First-principles data

Compound, Case, Theory, Remark, Result
"bare θ-TaN(0001), ending in Ta", "Si atom (in C4H12NSi; bonded to N and 2 C, and to 2 Ta of the surface) of reacted SiMe2(NMe2)2 (split into C4H12NSi (on Ta) and C2H6N (on Ta)), adsorbate coverage of 1.12 per nm²", r²SCAN ΔSCF on r²SCAN+rVV10 geometries, "not checked against measurements; the surface is metastable, as it has a lower form; other products may be lower", "core-level Si 2p3/2 binding-energy shift (relative to Si bonded to 2 N and 2 C in gaseous SiMe2(NMe2)2, after adding the adsorbate-free surface's work function) -0.60 eV; initial-state part of the Si 2p3/2 shift (relative to Si bonded to 2 N and 2 C in gaseous SiMe2(NMe2)2, after adding the adsorbate-free surface's work function) 2.14 eV; final-state (screening) part of the Si 2p3/2 shift (relative to Si bonded to 2 N and 2 C in gaseous SiMe2(NMe2)2, after adding the adsorbate-free surface's work function) -2.74 eV"
GeSe2 (amorphous), "reaction Ge-Se + NH3 → Ge-NH2 + H-Se of one molecule with one Ge-Se bond, single typical site: bond length 2.38 Å, Ge under attack with 4 Se neighbors, departing Se with 2 Ge neighbors and a bond angle of 80°", PBE0-D3(BJ) on r²SCAN+rVV10 geometries, a learned potential made the glass; a higher saddle may lie on the way, theoretical Γ-point band gap of the cell at the transition state 2.40 eV
Zr–O bond cleavage by F⁻ in the zirconium silicate cluster model Zr(OSiH3)2(OH)-OSiH3 in aqueous solution, "explicit solvation by 3 further H2O, 1 mol dm⁻³ etchant, mechanism in which the metal first coordinates the new ligand", ωB97M-V/SMD//B3LYP-D4, "this method missed its lab check; includes the metal's uptake of water; the metal may hold too few waters; forms with a further bridge, which can be much lower, were left out", electronic energy of the product complex relative to the isolated reactants -117.6 kJ mol⁻¹
"solution-phase oxidation by HO2⁻ of the Si–Ge linkage in SiH2(GeH3)–GeH3 (a cluster mimicking SiGe, with water as solvent)", "with 6 extra water molecules treated explicitly, 1 mol L⁻¹ etchant, oxidation via a multistep mechanism", ωB97M-V/SMD//B3LYP-D4, this method missed its lab check; ωB97M-V's barriers for Ge and SiGe are far above those from measured etch rates, gas-phase electronic component of the free-energy barrier at 25 °C -85.9 kJ mol⁻¹; continuum solvation correction ΔΔG_solv to the free-energy barrier at 25 °C 88.0 kJ mol⁻¹; zero-point vibrational energy (ZPVE) contribution to the Gibbs energy of activation at 25 °C 4.0 kJ mol⁻¹; thermal enthalpy correction to ΔG‡ (excluding ZPE) at 25 °C 3.3 kJ mol⁻¹; contribution of the entropy of activation to ΔG‡ at 25 °C (−TΔS‡) 47.3 kJ mol⁻¹